Computed values

Calculations on CuGe₂Zn₃O₆ in P4mm, #99 (constrained to the CuGe₂Sn₃O₆ lattice) with GGA-PBE yield a net magnetic moment of 0.01 μB/atom.
With PBE+D3(BJ), we obtain for 2H-SnS2 in P-3m1 (remark: doubtful) a calculated smallest direct gap of 1.611 eV. In the lab, it shows a smallest direct gap of 2.88 eV (CdI2 type, single crystal, forbidden direct transitions, optical absorption).
Calculations on BaCdPb₂ in Amm2, #38 with SevenNet-0 (machine-learned potential) (remark: doubtful: it relaxed to a cell whose proportions differ from the given one's by over 8%) yield a lowest optical phonon at the zone centre (negative if imaginary) of 21.01 cm⁻¹.
Calculations on RuCo₃Si₈ in C2/m, #12 with PET-OMat-S (machine-learned potential) yield a lowest optical phonon at the zone centre (negative if imaginary) of 44.49 cm⁻¹.
With DFT-LDA, we obtain for Mo₃VS₂Te₆ in Pmm2, #25 ((010) in-plane biaxial strain of -3%) an energy relative to the unstrained cell of 21.88 meV/atom and a mean in-plane stress, positive in tension of -5.153 GPa.
Calculations on wurtzite cadmium telluride (uniaxial [11̄00] strain of +0.5%) with GGA-PBEsol yield a lattice constant a of 4.583 Å, a lattice constant c of 7.486 Å, a density of 5.874 g/cm³, a mean distance to the nearest neighbour of 2.802 Å, a shortest distance from Te to its first shell of neighbours of 2.802 Å and a longest distance from Te to its first shell of neighbours of 2.806 Å. In experiments on unstrained CdTe (hexagonal, P63mc), a = 4.57, c = 7.47 Å. In experiments on unstrained CdTe (wurtzite, P63mc), the density is 5.9 g/cm³ (300 K).
Calculations on PrTiO2S in P4/mmm with MACE-MPA-0 (machine-learned potential) (remark: not the ground state) yield an elastic constant C44 of 18.20 GPa and a Poisson's ratio (Hill average) of 0.354.
With GGA-PBEsol, we obtain for 15R-silicon carbide ((0001) in-plane biaxial strain of -0.5%) a hole mass (harmonic mean over directions) of 0.724 m_e, an energy relative to the unstrained cell of 0.975 meV/atom and a mean in-plane stress, positive in tension of -3.047 GPa. Measurements on unstrained SiC (4H, P63mc) find a hole mass of 1 m_e (300 K).
Calculations on AgCu₂Sn in Fm3̄m, #225 with DFT-LDA (remark: doubtful: it includes the strain energy of another functional's geometry) yield a formation energy of 0.09 eV/atom.
Calculations on Nb2AsP in Pc (+3% biaxial strain in the (001) plane, other dimensions held) with GGA-PBEsol yield a mean distance to the nearest neighbour of 2.576 Å, a shortest distance from As to its first shell of neighbours of 2.607 Å and a longest distance from As to its first shell of neighbours of 2.702 Å.
With PET-OMat-S (machine-learned potential), we obtain for cubic cobalt hexafluorozirconate ((110) in-plane biaxial strain of +2%) an energy relative to the unstrained cell of 4.696 meV/atom and a mean in-plane stress, positive in tension of 2.127 GPa.
With GGA-PBEsol, we obtain for Pb₂HfRuO₆ in I4mm, #107 a volume of 13.0 Å³/atom.